Task: estimate the rev-vdW-DF2 result for the reaction Mo(PhEt)2* → Mo(PhEt)* + PhEt* on Mo(321) (PhEt: ethylbenzene) (remark: this method puts whole depositions too far uphill).
Answer: reaction energy (each species adsorbed separately) -0.47 eV

Task: estimate the rev-vdW-DF2//r2SCAN+rVV10 result for the reaction Cl* + H* → HCl(g) (recombinative desorption) at a threefold atom at the trench's edge and the dimer atom that it bears (Ga-Cl and As-H) on otherwise clean GaAs(001) with the β2(2×4) reconstruction (periodic surface cell, 2.55 nm²) (remark: not checked against measurements).
Answer: reaction energy (to the separated products) 1.18 eV, reaction energy (to the adsorbed products, before desorption) 0.92 eV and desorption energy of the gaseous product 0.26 eV

Task: estimate the r2SCAN+rVV10 result for the reaction P-O + NH3 → P-NH2 + H-O of one molecule with one P-O bond in BPSG (Si28B6P4O75 model, Si:B:P = 14:3:2) (at one 1.58 Å bond picked for a low transition state and for a low product, with the attacked P bonded to 4 O, and the leaving O to 1 P and 1 Si at an angle of 122° to the bond) (remark: this method missed its lab check on reaction energies; the glass is a bond-switching model; other bonds change too).
Answer: reaction energy (from the free gas and the empty glass, negative if favourable) -0.69 eV

Task: estimate the rev-vdW-DF2 result for the elementary step H2O* + Br* → HBr* + OH* on hexagonal MoSi2(10-11) with Si termination (remark: not checked against measurements; the surface itself rearranges).
Answer: reaction energy (each species adsorbed separately) 0.42 eV

Task: estimate the rev-vdW-DF2 result for Al(CH3CH(CH2)CH3)2(Me-amd)(ad) → Al(CH3CH(CH2)CH3)(Me-amd)(ad) + CH3CH(CH2)CH3(ad) (RhAl(110) slab, Al/Rh termination) (Me-amd: N,N'-dimethylacetamidinate) (remark: this method puts whole depositions too far uphill).
Answer: reaction energy (each species adsorbed separately) -0.39 eV

Task: estimate the optB88-vdW//rev-vdW-DF2 result for SiH2F2(a) → SiHF2(a) + H(a) on the W(110) facet (remark: not checked against measurements).
Answer: reaction energy (each species adsorbed separately) -0.14 eV

Task: estimate the RPBE//r2SCAN+rVV10 result for the reaction SiH2CH3* → SiH2* + CH3* (decomposition of an adsorbed fragment; the group's CH3 moves to a surface Si atom that is three or more bonds from its site, and its Si atom bonds to a surface Ge atom that is two bonds from its site) at the two atoms of one dimer (Si-SiH2CH3 and Si-H) on otherwise clean 2×1 surface of fully strained Si0.5Ge0.5(001) on Si, in-plane strain −2.0% (periodic surface cell, 2.36 nm²) (remark: not checked against measurements; one random arrangement of the alloy).
Answer: reaction energy (to the product, at the best site found) -0.24 eV

Q: What does optB88-vdW//rev-vdW-DF2 give for the reaction Rh(CH2CHCH2)(CO)2* → Rh(CH2CHCH2)(CO)* + CO* on Rh(211) (remark: this method puts whole depositions too far uphill)?
A: The reaction energy (each species adsorbed separately) is -0.39 eV.